First-principles data

With r2SCAN, we obtain for InSb (indium antimonide) in F-43m, #216 (pure shear stress on the (111) plane in the [-1-12] direction) an In-Sb bond length (most elongated bond of this type) under a shear strain of 0% of 2.840 Å, an In-Sb bond length (most elongated bond of this type) under a shear strain of 1.4% of 2.840 Å, an In-Sb bond length (most elongated bond of this type) under a shear strain of 3.5% of 2.842 Å, an In-Sb bond length (most elongated bond of this type) under a shear strain of 7% of 2.846 Å, an In-Sb bond length (most elongated bond of this type) under a shear strain of 10.5% of 2.853 Å and an In-Sb bond length (most elongated bond of this type) under a shear strain of 14% of 2.865 Å.